Computed values

CrI$_3$, Ti substituting for Cr in a sheet, 1 of 8 replaced / HISS (remark: doubtful) / theoretical widest gap near the Fermi level: 2.304 eV